Formula & Functional & Remark & Thermochemical threshold energy at 0 K [eV] \\
\hline
the gas-phase dissociative ionization e⁻ + FeCpMe(CO) → FeCp(CO)⁺ + CH3 + 2 e⁻ & ωB97M-V//ωB97X-D3(BJ) & not checked against measurements; a ground state's spin is unsure & 8.83 \\
the gas-phase dissociative ionization e⁻ + SbFCl2 → SbCl2 + F⁺ + 2 e⁻ & r²SCAN-D4//ωB97X-D3(BJ) & not checked against measurements & 22.16 \\